DFT results

TASK predicts that a Ga vacancy near the interface of SiO2 on the polar faces of GaN (0.6 Å into the GaN from interface 1, the Ga face, (0001), of GaN against SiO2, at a site bonded to 3 N + 1 O) (remark: one site in one model; a nearby site is lower; a lower state of another sort isn't counted; includes a wider rearrangement of the stack; the same calculation in HSE06 missed its lab check) has a thermodynamic charge transition level ε(-2/-3) referenced to the GaN valence band maximum of 2.34 eV.

hybrid DFT (HSE06) gives a Si dangling bond (backed by three N) after O addition, near the interface of Si₃N₄ on the polar faces of GaN (interface 2, GaN (0001̄) (N face)/amorphous Si₃N₄, d = 1.0 Å into the Si₃N₄) (remark: one site in one model; a metastable level; a lower structure may be missing; the passivant also bonds to other atoms; this method missed its lab check) a thermodynamic charge transition level ε(0/-1) referenced to the GaN valence band maximum of 0.67 eV.

HISS predicts that Al₂O₃/GaN(0001) with F_N near the interface (0.4 Å from the Al₂O₃/Ga-face GaN(0001) interface (interface 1), on the GaN side) (remark: one site in one model; a metastable level in HSE06; includes a wider rearrangement of the stack; the same calculation in HSE06 missed its lab check) has a thermodynamic charge transition level ε(+1/0) referenced to the GaN valence band maximum of 2.24 eV and a thermodynamic charge transition level ε(-1/-2) referenced to the GaN valence band maximum of 3.52 eV.

hybrid DFT (HSE06) gives a Ga vacancy near the Al₂SiO₅/GaN(0001) interface (3.5 Å from the Al₂SiO₅/Ga-face GaN(0001) interface (interface 1), on the GaN side) (remark: one site in one model; the defect moves or rebonds away from this site; includes a wider rearrangement of the stack; this method missed its lab check) a thermodynamic charge transition level ε(+3/+2) referenced to the GaN valence band maximum of 1.59 eV, a thermodynamic charge transition level ε(+2/-1) referenced to the GaN valence band maximum of 2.05 eV and a thermodynamic charge transition level ε(+2/-2) referenced to the GaN valence band maximum of 2.00 eV.